First-principles data

melt-quenched amorphous Al₂₁.₈Y₁₅.₈Zr₂O₆₀.₄ | r²SCAN+rVV10 (remark: a learned potential made the glass; this method failed its lab check; its conductivities tend to be low) | Allen-Feldman thermal conductivity (100 K): 0.464 W/(m K) | Allen-Feldman thermal conductivity (150 K): 0.673 W/(m K) | Allen-Feldman thermal conductivity (200 K): 0.825 W/(m K) | Allen-Feldman thermal conductivity (250 K): 0.934 W/(m K) | Allen-Feldman thermal conductivity (400 K): 1.11 W/(m K) | Allen-Feldman thermal conductivity (500 K): 1.17 W/(m K)
amorphous Zr2Al2O7, interstitial H, mean over sites, Fermi level at the valence band's top, against H2 molecules | DFT-HSE06 (remark: this method failed its lab check; a learned potential made the glass; the carrier often lies away from the defect) | formation energy (charge 0): 1.41 eV